DFT results

We ran PBEsol at r2SCAN's lattice on B on Si's site next to S on O's site in α-quartz SiO2 in P3221 (charge -1, C1 symmetry, local vibrational mode: the highest of 2, in a phonon gap) (remark: its lab check passed, but had no case like this) and found that its ν_harm is 914 cm⁻¹.
When a gain peak (mostly the Si-H stretch of SiH bonded to three Si) in the infrared difference spectrum (after less before, reacting groups only, field normal to the surface, 20 cm-1 line width) of the step SnH4(g) → SnH3* + H* (at the two atoms of one dimer (bare Si and bare Si)) on adsorbate-free Si(001)-(2x1) (A_cell = 2.4 nm²) is calculated with r2SCAN+rVV10 (remark: the product may have lower forms), the ν̃_harm is 2160 cm⁻¹.